Calculated properties

crystal & symmetry & system & method & remark & top optical phonon [cm-1] \\
\hline
BaBiAsO$_{6}$ & No. 149 & on the lattice of SrBiAsO6 & r2SCAN+D3(BJ) & without LO-TO splitting & 709 \\
Ba$_{3}$Lu$_{4}$O$_{9}$ & No. 146 & - & DFT (PBEsol) & without LO-TO splitting & 671 \\
Ga$_{5}$N$_{4}$As & No. 44 & on the lattice of Al5N4As & PET-OMat-S (machine-learned potential) & without LO-TO splitting & 692 \\
Ag$_{2}$NaInI$_{4}$ & No. 10 & - & DFT (PBEsol) & without LO-TO splitting & 124 \\
ordered GaInTe$_{2.5}$Se$_{0.5}$ & No. 8 & - & HSE06+D3(BJ) & without LO-TO splitting & 264 \\
ordered In$_{0.75}$Al$_{0.25}$P$_{0.25}$As$_{0.75}$ & No. 25 & - & B3LYP & without LO-TO splitting & 371 \\
InB$_{2}$P$_{2}$Sb & No. 156 & - & HISS & without LO-TO splitting & 742 \\
MoZr$_{2}$C$_{3}$ & No. 156 & - & r2SCAN meta-GGA & without LO-TO splitting & 687 \\